DFT results

alpha-quartz SiO2 (P3221), B on Si's site next to C on O's site, charge +1, C1 symmetry by HSE06 at r2SCAN's lattice -> ⟨d(B–O)⟩ over 2 O neighbors of the defect B 1.332 angstrom, C–O bond length at the defect 1.267 angstrom
monoclinic HfO2 (P21/c), interstitial B, charge +3, C1 symmetry by RPBE at r2SCAN's lattice (remark: the structure may be metastable in r2SCAN) -> ⟨d(B–O)⟩ over 2 O neighbors of the defect B 1.454 angstrom